DFT (PBEsol) predicts that the band of the O-H stretch of OH bonded to Hf (the lower in wavenumber of 2 such; one mode per cell) at the reacting site after the step O-H* + O-Hf(OH)3* → (O)2Hf(OH)2* + H2O (earlier: HfCl4 binds at O-H and loses Cl as HCl, then H2O replaces the grafted group's Cl with OH, releasing HCl (three times)) on SiO2 (amorphous, surface OH: 4.1 nm⁻²) (1.5 nm² cell) (remark: not checked against measurements; one small patch, and a learned potential made the glass; the product may have lower forms; rough, from few k-points) has an IR intensity per cell summed over both in-plane directions of 120 km/mol.